Simulation summary

Task: estimate the rev-vdW-DF2 result for the reaction CH2C(C)CC(CH)CH2* + O* → CH2C(C)CC(CH)CH* + OH* on Ru(10-15) (remark: not checked against measurements).
Answer: reaction energy with each species adsorbed separately 0.83 eV

Q: What does RPBE//rev-vdW-DF2 give for the reaction Al(dmap)Cl2* → Al(dmap)Cl* + Cl* on Al-terminated θ-CuAl2(001) (dmap: 1-dimethylamino-2-propoxide) (remark: this method puts whole depositions too far uphill)?
A: The reaction energy with each species adsorbed separately is -0.16 eV.